At the HSE06 hybrid DFT level, Zr₃Zn (Pm-3n) (remark: doubtful: it includes the strain energy of another functional's geometry) shows a formation enthalpy of -0.08 eV atom⁻¹. According to PET-OMat-S (machine-learned potential), Y₂ScCu (P4mm) has a formation enthalpy of -0.08 eV atom⁻¹. At the r2SCAN+D3(BJ) level, Hf₃Se₅Te (P3m1) shows a formation enthalpy of -1.45 eV atom⁻¹. At the r2SCAN meta-GGA level, Rb₂MnPbS₄ (I-42m) (remark: not the ground state) shows a formation enthalpy of -0.97 eV atom⁻¹. At the MACE-MPA-0 (machine-learned potential) level, BeMgCd₂Te₄ (P-42m) shows a formation enthalpy of -0.52 eV atom⁻¹. At the optB88-vdW level, Mg₃Sc₃Rh₂ (P-62m) shows a formation enthalpy of -0.51 eV atom⁻¹. According to DFT-LDA, Sc₆B₂InSn (Fm-3m) has a formation enthalpy of -0.55 eV atom⁻¹. According to HSE06 hybrid DFT, Ti3Te (Cmcm) has a formation enthalpy of -0.38 eV atom⁻¹. According to PBEsol+D3(BJ), Al4CN2O (I-42m) (remark: doubtful: it includes the strain energy of another functional's geometry) has a formation enthalpy of -1.35 eV atom⁻¹. According to PET-OMat-S+D3(BJ) (machine-learned potential), α-dirubidium telluride has a formation enthalpy of -1.01 eV atom⁻¹. At the RPA@r2SCAN level, TiGe (P6₃/mmc) shows a formation enthalpy of -0.42 eV atom⁻¹. At the r2SCAN meta-GGA level, CaCdSe₂ (R-3m) shows a formation enthalpy of -1.46 eV atom⁻¹. At the r2SCAN meta-GGA level, CsKRb₂Na₄Te₄ (I4mm) shows a formation enthalpy of -1.21 eV atom⁻¹. According to SevenNet-l3i5 (machine-learned potential), TiTaC (R3m) has a formation enthalpy of -0.65 eV atom⁻¹. According to r2SCAN+D3(BJ), In₂Ga₂STe₃ (P3m1) has a formation enthalpy of -0.49 eV atom⁻¹. According to HSE06 hybrid DFT, LuGaO₃ (R-3c) has a formation enthalpy of -2.72 eV atom⁻¹. At the r2SCAN meta-GGA level, TiSn₃S₅Se₃ (R3m) shows a formation enthalpy of -0.66 eV atom⁻¹. According to DFT-LDA, BeZn₃S₄ (P-43m) has a formation enthalpy of -0.96 eV atom⁻¹. At the DFT (PBEsol) level, HfZr₃Sb₂ (P1) shows a formation enthalpy of -0.66 eV atom⁻¹. At the HSE06 hybrid DFT level, PbCd₂SeTe₂ (P3m1) (remark: doubtful: it includes the strain energy of another functional's geometry) shows a formation enthalpy of -0.47 eV atom⁻¹. At the PET-OMAD-S (machine-learned potential) level, ZrHgSe2 (R-3m) shows a formation enthalpy of -0.97 eV atom⁻¹. According to r2SCAN meta-GGA, GaBP₂ (P3m1) has a formation enthalpy of -0.22 eV atom⁻¹. According to HSE06 hybrid DFT, TlInRuH₆ (P312) has a formation enthalpy of -0.02 eV atom⁻¹. At the r2SCAN meta-GGA level, CuSnAs₂ (I-42d) shows a formation enthalpy of -0.04 eV atom⁻¹.